{"formula": "PtMoS4", "sg": "C2/m, no. 12", "xc": "r2SCAN+rVV10", "volume [A^3/atom]": 19}
{"formula": "C14H12Br4", "sg": "P-1, no. 2", "case": "pressure: 1 GPa", "xc": "r2SCAN+D3(BJ)-ATM", "CBM effective mass [m_e]": 0.94}
{"formula": "Fe2Ir4Ni3", "sg": "C2/m, no. 12", "xc": "MGGAC", "remark": "not the ground state", "total magnetic moment per atom [Bohr magnetons per atom]": 0.9}
{"formula": "Sc3As2Se", "sg": "P63/mmc", "case": "+1.5% uniaxial strain along [0001]", "xc": "DFT-r2SCAN", "density of states within about 0.4 eV of the Fermi energy [states/eV per atom]": 0.325, "total energy per atom referenced to zero strain [meV per atom]": 1.900, "σ_uniaxial (tensile > 0) [GPa]": 1.988}
{"formula": "V3N", "sg": "P-6m2, no. 187", "case": "lattice fixed to that of Mn3N", "xc": "DFT-PBEsol", "mean nearest-neighbour distance [angstrom]": 2.051, "average distance from the V site to the atoms in its nearest-neighbour shell [angstrom]": 2.303}
{"formula": "Tl2SeCl4Br2", "sg": "I4/mmm, no. 139", "case": "under biaxial strain of -3% in the (001) plane", "xc": "DFT (LDA)", "CBM effective mass [m_e]": 0.55}
{"formula": "Ta7Co", "sg": "I4/mmm, no. 139", "xc": "DFT (LDA)", "density of states within about 0.2 eV of the Fermi energy [states/eV per atom]": 0.874, "near-E_F spin polarization [%]": 0.85, "maximum local spin moment [Bohr magnetons]": 0.378}
{"formula": "Hf2Co2Zn", "sg": "P4/mbm, no. 127", "xc": "DFT-r2SCAN", "density of states within about 0.2 eV of the Fermi energy [states/eV per atom]": 0.930}